First-principles data

Compound & Symmetry & Case & Theory & Remark & Result \\
\hline
Hf1 In2 & I4$_1$/amd & (001) facet, 13.4 Å thick film & r2SCAN+SOC & doubtful: it includes the strain energy of another functional's geometry & surface energy γ 1.22 J m⁻² \\
Pt4CuGa & C2/m & - & mBEEF & doubtful: it includes the strain energy of another functional's geometry & heat of formation -0.36 eV per atom \\
Au8Ge & I4/mmm & - & HSE06 & - & calculated E$_{gap}$ 0.00 eV \\
Se1 Te3 W2 & P2/m & 2D sheet, thickness 1 layer & rev-vdW-DF2 & - & calculated E$_{gap}$ 1.18 eV \\
F6 In1 Rh1 & R-3 & manganese at the rhodium position, substituted fraction x = 1/4 & WC & - & largest atomic spin magnetic moment 3.608 μB \\
Mg8 Ni1 Pt2 & C2/m & - & r2SCAN & - & shortest interatomic contact 2.612 Å \\
Cu2 La2 O5 & Pbam & cadmium at the copper position, substituted fraction x = 1/8 & r2SCAN+rVV10 & doubtful: the cells may be in different spin or electronic states, so their differences needn't come from the stated change & substitution energy E$_{sub}$ 0.23 eV \\
BeCd2ZnS4 & R3m & - & PBEsol & without LO-TO splitting & highest-frequency Γ mode without LO–TO splitting 602 1/cm \\